When the (100) surface plane of Ni1 Pd2 Si3 [P21/c] is calculated with RPBE, the ΔE_ads(CO) at the RPBE level is -0.36 eV.
When O6 Ru2 Sr1 [P-31m] is calculated with r2SCAN meta-GGA, the ΔEf is -1.67 eV per atom.
When the (211) surface plane of As16 Eu1 Ga14 Si1 [I-42m] is calculated with r2SCAN meta-GGA, the surface energy per unit area is 0.74 J/m^2.
When Li31MnO8SCl15 [Cm] is calculated with r2SCAN meta-GGA, the shear modulus is 28 GPa and the Young's modulus of elasticity is 70 GPa.
When C2 Mg1 O6 Sc6 [Fmmm] is calculated with r2SCAN meta-GGA, the calculated band gap Eg is 0.38 eV.
We ran GW (G0W0@HSE06) on Cd1 Hg4 S4 Te1 [I-4] (start: HSE06) and found that its calculated band gap Eg is 0.78 eV.
We ran HSE06, as a correction to r2SCAN on the (001) surface of KLiO [Pnma] and found that its EA (HSE06) is -1.32 eV and its ionisation energy (IE) of the most stable crystal face calculated with HSE06 is 2.79 eV.
We ran r2SCAN meta-GGA on Au12As [R-3] and found that its net spin moment is 0.00 μ_B/atom.
When the (510) surface of LiNi5Sn3 [Cmcm] (no spin) is calculated with r2SCAN meta-GGA (remark: perhaps lowered by a distortion), the surface energy per unit area is 0.94 J/m^2.
When Al1 N2 Ta1 [P63mc] is calculated with r2SCAN meta-GGA, the net spin moment is 0.00 μ_B/atom.
When the v_S^{0} defect in As1 Bi1 S4 [P4/n] is calculated with HSE06+D3, the net magnetic moment of the vacancy supercell relative to the pristine supercell is 0.00 Bohr magnetons.
We ran rev-vdW-DF2 on Rb1 Te2 Zr3 [P4/nmm] and found that its energy cost of exfoliation per unit area (ΔE_exf) is 14.1 meV/Å^2.